1. TaNbAsP (Pc), +0.5% biaxial strain in the (010) plane: r²SCAN maximum first-shell bond length around phosphorus 2.617 Å, εzz (z normal to the (010) plane) -0.212 %
2. CdSnPAs (I212121), +2% biaxial strain in the (100) plane: r²SCAN maximum first-shell bond length around phosphorus 2.597 Å, εzz (z normal to the (100) plane) -2.333 %
3. OsSi4P4 (P1), uniaxial [010] strain of +3%: r²SCAN maximum first-shell bond length around phosphorus 2.496 Å, mean strain normal to the load axis -0.635 %
4. InAlPAs (Pmm2), +1% biaxial strain in the (001) plane: r²SCAN maximum first-shell bond length around phosphorus 2.561 Å, εzz (z normal to the (001) plane) -1.052 %
5. PS (C2/c), external pressure of 2 GPa: HSE06+D3 maximum first-shell bond length around phosphorus 2.324 Å, relative volume change -15.12 %
6. SrTaP2O8 (C2/m), +1% biaxial strain in the (001) plane: GGA-PBEsol maximum first-shell bond length around phosphorus 1.568 Å, εzz (z normal to the (001) plane) -1.134 %
7. GaAlNP (P1), uniaxial [100] strain of +1.5%: r²SCAN maximum first-shell bond length around phosphorus 2.358 Å, mean strain normal to the load axis -0.348 %
8. Ru4Sr2Si2AsP (Amm2): r²SCAN maximum first-shell bond length around phosphorus 2.308 Å
9. SiP (C2/m), uniaxial [010] strain of +1.5%: r2SCAN+D3(BJ) maximum first-shell bond length around phosphorus 2.288 Å, mean strain normal to the load axis -0.466 %
10. B3PAsSb (Imm2), external pressure of 9 GPa: r²SCAN maximum first-shell bond length around phosphorus 1.988 Å, relative volume change -5.759 %
11. PdP2 (C2/c), uniaxial [001] strain of -1.6%: HSE maximum first-shell bond length around phosphorus 2.334 Å, mean strain normal to the load axis 0.449 %
12. Ge4RuP4 (P1), (001) in-plane biaxial strain of -3%: HSE maximum first-shell bond length around phosphorus 2.372 Å, εzz (z normal to the (001) plane) 2.045 %